cubic elemental tantalum (#229), point defect C_i, in equilibrium with CH4 and H2 at 1 bar each, compound phases excluded by DFT-r2SCAN (remark: this method missed its lab check on heats of solution; beyond the dilute limit, so only a formal value) -> log10 of the carbon solubility (atoms per host atom) at 100 °C 9.6, log10 of the carbon solubility (atoms per host atom) at 400 °C 7.8, log10 of the carbon solubility (atoms per host atom) at 800 °C 7.2
cubic columbium (#229), point defect C_i, in equilibrium with CH4 and H2 at 1 bar each, compound phases excluded by RPBE on rescaled r2SCAN geometries (remark: the same calculation in r2SCAN missed its lab check on heats of solution; beyond the dilute limit, so only a formal value) -> log10 of the carbon solubility (atoms per host atom) at 100 °C 3.7, log10 of the carbon solubility (atoms per host atom) at 400 °C 4.6, log10 of the carbon solubility (atoms per host atom) at 800 °C 5.2
cubic elemental rhodium (#225), vacancy-trapped carbon, exposed to CH4 and H2 at 1 bar each, equilibrium vacancy population, compound formation suppressed by RPBE on rescaled r2SCAN geometries (remark: not checked against measurements) -> log10 of the carbon solubility (atoms per host atom) at 100 °C -36.2, log10 of the carbon solubility (atoms per host atom) at 400 °C -17.4, log10 of the carbon solubility (atoms per host atom) at 800 °C -8.4
tetragonal titanium trialuminide (#139), point defect C_i, in equilibrium with CH4 and H2 at 1 bar each, compound phases excluded by r2SCAN+rVV10 on rescaled r2SCAN geometries (remark: not checked against measurements) -> log10 of the carbon solubility (atoms per host atom) at 100 °C -11.3, log10 of the carbon solubility (atoms per host atom) at 400 °C -4.1
cubic molybdenum (#229), point defect C_i, in equilibrium with CH4 and H2 at 1 bar each, compound phases excluded by PBEsol on rescaled r2SCAN geometries (remark: the same calculation in r2SCAN missed its lab check on heats of solution) -> log10 of the carbon solubility (atoms per host atom) at 100 °C -24.7, log10 of the carbon solubility (atoms per host atom) at 400 °C -11.2, log10 of the carbon solubility (atoms per host atom) at 800 °C -4.7
cubic palladium (#225), point defect C_i, in equilibrium with CH4 and H2 at 1 bar each, compound phases excluded by r2SCAN+rVV10 on rescaled r2SCAN geometries (remark: the same calculation in r2SCAN missed its lab check on heats of solution; run without spin, though r2SCAN would give the crystal moments; beyond the dilute limit, so only a formal value) -> log10 of the carbon solubility (atoms per host atom) at 800 °C -0.2
cubic ruthenium monosilicide (#221), point defect C_i, in equilibrium with CH4 and H2 at 1 bar each, compound phases excluded by PBEsol on rescaled r2SCAN geometries (remark: not checked against measurements) -> log10 of the carbon solubility (atoms per host atom) at 100 °C -53.7, log10 of the carbon solubility (atoms per host atom) at 400 °C -27.5, log10 of the carbon solubility (atoms per host atom) at 800 °C -15.1